Compound; Space group; Method; Remark; Result
tetragonal intermetallic Ni5CuAl4; P4/mmm; GGA-PBEsol; -; "polycrystalline shear modulus in the Voigt-Reuss-Hill approximation 59.56 GPa; E_Hill 160.7 GPa; elastic stiffness c11 196.4 GPa; elastic stiffness c12 177.8 GPa; elastic stiffness c13 154.2 GPa; elastic stiffness c33 234.3 GPa"
AgZnHgGaS2Se2; Cm; GGA-PBEsol; -; "polycrystalline shear modulus in the Voigt-Reuss-Hill approximation 19.09 GPa; E_Hill 51.59 GPa; max. Γ phonon freq. (computed cell) 344.6 cm⁻¹; mixing enthalpy with respect to Cm AgHg2GaS2Se2 and Cm AgZn2GaS2Se2 6.470 meV per atom; VRH Poisson's ratio 0.351; speed of sound (longitudinal, polycrystalline) 3.743 km/s"
antiperovskite Sr3NBi; -; r²SCAN; -; "polycrystalline shear modulus in the Voigt-Reuss-Hill approximation 40.22 GPa; E_Hill 94.21 GPa; elastic stiffness c11 102.8 GPa; elastic stiffness c12 20.21 GPa; elastic stiffness c44 39.52 GPa; VRH Poisson's ratio 0.171"
rhombohedral intermetallic Ti4Mo3; R-3m; EAM (force field); -; "polycrystalline shear modulus in the Voigt-Reuss-Hill approximation 65.48 GPa; E_Hill 171.4 GPa; elastic stiffness c11 255.1 GPa; elastic stiffness c12 105.0 GPa; elastic stiffness c13 87.19 GPa; elastic stiffness c33 272.9 GPa"
tetragonal intermetallic FeCo3Ga4; P4/mmm; HSE; doubtful; "polycrystalline shear modulus in the Voigt-Reuss-Hill approximation 64.29 GPa; E_Hill 161.6 GPa; elastic stiffness c11 172.8 GPa; elastic stiffness c12 76.84 GPa; elastic stiffness c13 83.80 GPa; elastic stiffness c33 161.7 GPa"
Hg2ZnCd3S2Se4; P1; GGA-PBEsol; doubtful: it relaxed to a cell whose proportions differ from the given one's by over 8%; "polycrystalline shear modulus in the Voigt-Reuss-Hill approximation 17.36 GPa; E_Hill 47.24 GPa; max. Γ phonon freq. (computed cell) 284.5 cm⁻¹; mixing enthalpy with respect to Cm HgZn2SSe2 and Cm HgCd2SSe2 2.384 meV per atom; VRH Poisson's ratio 0.361; speed of sound (longitudinal, polycrystalline) 3.563 km/s"
monoclinic Cu4Co2SiGeO10; Cm; PET-OMat-S (machine-learned potential); -; "polycrystalline shear modulus in the Voigt-Reuss-Hill approximation 36.29 GPa; E_Hill 97.55 GPa; max. Γ phonon freq. (computed cell) 906.7 cm⁻¹; mixing enthalpy with respect to C2/m Cu2CoSiO5 and C2/m Cu2CoGeO5 1.191 meV per atom; VRH Poisson's ratio 0.344; speed of sound (longitudinal, polycrystalline) 5.609 km/s"
InGa4NAs4; R3m; PET-MAD-S 1.6 (machine-learned potential); -; "polycrystalline shear modulus in the Voigt-Reuss-Hill approximation 41.79 GPa; E_Hill 105.0 GPa; elastic stiffness c11 136.4 GPa; elastic stiffness c12 42.21 GPa; elastic stiffness c13 35.18 GPa; elastic stiffness c33 149.8 GPa"
Sr4ZnIn; P4/mmm; SevenNet-0 (machine-learned potential); -; "polycrystalline shear modulus in the Voigt-Reuss-Hill approximation 7.11 GPa; E_Hill 18.59 GPa; elastic stiffness c11 32.22 GPa; elastic stiffness c12 8.83 GPa; elastic stiffness c13 9.43 GPa; elastic stiffness c33 25.53 GPa"
Ti3Co2Cu; P-3m1; EAM (force field); -; "polycrystalline shear modulus in the Voigt-Reuss-Hill approximation 31.16 GPa; E_Hill 86.27 GPa; elastic stiffness c11 212.1 GPa; elastic stiffness c12 94.39 GPa; elastic stiffness c13 66.54 GPa; elastic stiffness c33 239.7 GPa"
rhombohedral intermetallic BaSr2Mg2In2; R-3m; PET-MAD-S 1.6 (machine-learned potential); -; "polycrystalline shear modulus in the Voigt-Reuss-Hill approximation 16.20 GPa; E_Hill 39.19 GPa; elastic stiffness c11 54.09 GPa; elastic stiffness c12 14.87 GPa; elastic stiffness c13 13.02 GPa; elastic stiffness c33 25.81 GPa"
BaMnCoP2; I-4m2; MACE-MPA-0 (machine-learned potential); -; "polycrystalline shear modulus in the Voigt-Reuss-Hill approximation 46.51 GPa; E_Hill 117.6 GPa; elastic stiffness c11 167.9 GPa; elastic stiffness c12 43.44 GPa; elastic stiffness c13 61.85 GPa; elastic stiffness c33 96.08 GPa"
hexagonal intermetallic SrCaPt6Ga4; P6/mmm; r²SCAN; -; "polycrystalline shear modulus in the Voigt-Reuss-Hill approximation 71.93 GPa; E_Hill 185.3 GPa; elastic stiffness c11 236.2 GPa; elastic stiffness c12 82.05 GPa; elastic stiffness c13 100.1 GPa; elastic stiffness c33 285.8 GPa"
monoclinic AgHgS (silver mercury sulfide); C2/m; GGA-PBEsol; doubtful: it relaxed to a cell whose proportions differ from the given one's by over 8%; "polycrystalline shear modulus in the Voigt-Reuss-Hill approximation 6.27 GPa; E_Hill 17.60 GPa; VRH Poisson's ratio 0.403; speed of sound (longitudinal, polycrystalline) 2.158 km/s; speed of sound (shear waves, polycrystal) 0.872 km/s; elastic Debye temperature θD 103.6 K"
Ca4Ag3Bi; R-3m; PET-OMat-S (machine-learned potential); -; "polycrystalline shear modulus in the Voigt-Reuss-Hill approximation 16.66 GPa; E_Hill 43.01 GPa; elastic stiffness c11 61.70 GPa; elastic stiffness c12 24.84 GPa; elastic stiffness c13 22.77 GPa; elastic stiffness c33 47.31 GPa"
orthorhombic BaSrAu2AsP; C222_1; PET-MAD-S 1.6 (machine-learned potential); -; "polycrystalline shear modulus in the Voigt-Reuss-Hill approximation 30.65 GPa; E_Hill 78.84 GPa; max. Γ phonon freq. (computed cell) 285.2 cm⁻¹; mixing enthalpy with respect to I-4m2 BaSrAu2P2 and I-4m2 BaSrAu2As2 5.963 meV per atom; VRH Poisson's ratio 0.286; speed of sound (longitudinal, polycrystalline) 3.605 km/s"
tetragonal SnGeSi4; I-4m2; PET-OMat-S (machine-learned potential); -; "polycrystalline shear modulus in the Voigt-Reuss-Hill approximation 45.48 GPa; E_Hill 112.2 GPa; elastic stiffness c11 137.4 GPa; elastic stiffness c12 25.90 GPa; elastic stiffness c13 47.73 GPa; elastic stiffness c33 112.6 GPa"
tetragonal Ti4PdS8 (titanium palladium sulfide); I-4m2; GGA-PBEsol; -; "polycrystalline shear modulus in the Voigt-Reuss-Hill approximation 21.87 GPa; E_Hill 60.01 GPa; elastic stiffness c11 94.66 GPa; elastic stiffness c12 70.04 GPa; elastic stiffness c44 32.10 GPa; VRH Poisson's ratio 0.372"
trigonal intermetallic Y2ZrRh3; P-3m1; PET-OMat-S (machine-learned potential); -; "polycrystalline shear modulus in the Voigt-Reuss-Hill approximation 35.58 GPa; E_Hill 97.22 GPa; elastic stiffness c11 174.6 GPa; elastic stiffness c12 101.8 GPa; elastic stiffness c13 94.72 GPa; elastic stiffness c33 159.0 GPa"
In3GaSe3S; Pmc21; rVV10; -; "polycrystalline shear modulus in the Voigt-Reuss-Hill approximation 13.63 GPa; E_Hill 35.24 GPa; VRH Poisson's ratio 0.293"
monoclinic PtI2Br; C2/c; PET-OMat-S+D3(BJ) (machine-learned potential); -; "polycrystalline shear modulus in the Voigt-Reuss-Hill approximation 12.17 GPa; E_Hill 31.01 GPa; max. Γ phonon freq. (computed cell) 210.7 cm⁻¹; mixing enthalpy with respect to C2/c PtI3 and C2/c PtBr3 24.90 meV per atom; VRH Poisson's ratio 0.274; speed of sound (longitudinal, polycrystalline) 2.339 km/s"
hexagonal Sc6MnAs2 (scandium manganese arsenide); P-62m; PET-OMat-S (machine-learned potential); -; "polycrystalline shear modulus in the Voigt-Reuss-Hill approximation 41.62 GPa; E_Hill 104.5 GPa; elastic stiffness c11 123.2 GPa; elastic stiffness c12 50.35 GPa; elastic stiffness c13 49.39 GPa; elastic stiffness c33 98.78 GPa"
Ba3RaTe4; Pm-3m; HSE; -; "polycrystalline shear modulus in the Voigt-Reuss-Hill approximation 17.18 GPa; E_Hill 43.22 GPa; mixing enthalpy with respect to Fm-3m RaTe and Fm-3m BaTe 5.075 meV per atom; VRH Poisson's ratio 0.258; speed of sound (longitudinal, polycrystalline) 3.141 km/s; speed of sound (shear waves, polycrystal) 1.795 km/s"
orthorhombic Ni2Pt2Al5Si3 (nickel platinum aluminum silicide); Fmm2; MACE-MPA-0 (machine-learned potential); -; "polycrystalline shear modulus in the Voigt-Reuss-Hill approximation 47.55 GPa; E_Hill 127.7 GPa; max. Γ phonon freq. (computed cell) 340.5 cm⁻¹; mixing enthalpy with respect to P4/mmm NiPtAl4 and P4/mmm NiPtSi4 -84.79 meV per atom; VRH Poisson's ratio 0.343; speed of sound (longitudinal, polycrystalline) 5.553 km/s"
trigonal SiBiTe3; P-31m; BEEF-vdW; -; "polycrystalline shear modulus in the Voigt-Reuss-Hill approximation 6.75 GPa; E_Hill 16.85 GPa; elastic stiffness c11 46.95 GPa; elastic stiffness c12 15.41 GPa; elastic stiffness c13 2.97 GPa; elastic stiffness c33 6.79 GPa"
tetragonal intermetallic Sc3Zn2Ga; P4/mmm; SevenNet-l3i5 (machine-learned potential); -; "polycrystalline shear modulus in the Voigt-Reuss-Hill approximation 23.72 GPa; E_Hill 64.12 GPa; elastic stiffness c11 89.32 GPa; elastic stiffness c12 64.32 GPa; elastic stiffness c13 62.25 GPa; elastic stiffness c33 91.27 GPa"
monoclinic Ir2NiGe4 (iridium nickel germanide); C2/m; MACE-MPA-0 (machine-learned potential); -; "polycrystalline shear modulus in the Voigt-Reuss-Hill approximation 43.26 GPa; E_Hill 113.5 GPa; VRH Poisson's ratio 0.312; speed of sound (longitudinal, polycrystalline) 3.930 km/s; speed of sound (shear waves, polycrystal) 2.054 km/s; elastic Debye temperature θD 266.2 K"
Ni7PtCu; Fmm2; EAM (force field); -; "polycrystalline shear modulus in the Voigt-Reuss-Hill approximation 79.48 GPa; E_Hill 209.2 GPa; max. Γ phonon freq. (computed cell) 284.7 cm⁻¹; mixing enthalpy with respect to I4/mmm Ni8Cu and I4/mmm Pt8Cu -51.58 meV per atom; VRH Poisson's ratio 0.316; speed of sound (longitudinal, polycrystalline) 5.165 km/s"
orthorhombic AgHg2GaSe4 (silver mercury gallium selenide); Ama2; PET-OMat-S (machine-learned potential); -; "polycrystalline shear modulus in the Voigt-Reuss-Hill approximation 15.64 GPa; E_Hill 42.01 GPa; max. Γ phonon freq. (computed cell) 236.9 cm⁻¹; VRH Poisson's ratio 0.344; speed of sound (longitudinal, polycrystalline) 3.157 km/s; speed of sound (shear waves, polycrystal) 1.542 km/s"
RuOs2P12; P-1; GGA-PBEsol; -; "polycrystalline shear modulus in the Voigt-Reuss-Hill approximation 115.0 GPa; E_Hill 282.1 GPa; max. Γ phonon freq. (computed cell) 534.2 cm⁻¹; median optical transition energy E_med 4.031 eV; mixing enthalpy with respect to P-1 OsP4 and P-1 RuP4 1.225 meV per atom; VRH Poisson's ratio 0.227"
monoclinic Al8P5Bi2As; Pm; MACE-MPA-0 (machine-learned potential); -; "polycrystalline shear modulus in the Voigt-Reuss-Hill approximation 31.06 GPa; E_Hill 81.96 GPa; max. Γ phonon freq. (computed cell) 429.3 cm⁻¹; mixing enthalpy with respect to Pm Al8P5As3 and Pm Al8P5Bi3 21.58 meV per atom; VRH Poisson's ratio 0.320; speed of sound (longitudinal, polycrystalline) 5.530 km/s"
Ba2MnB2O6; C2/m; PET-OMat-S (machine-learned potential); not the ground state; "polycrystalline shear modulus in the Voigt-Reuss-Hill approximation 35.53 GPa; E_Hill 92.62 GPa; VRH Poisson's ratio 0.303; speed of sound (longitudinal, polycrystalline) 5.037 km/s; speed of sound (shear waves, polycrystal) 2.675 km/s; elastic Debye temperature θD 372.9 K"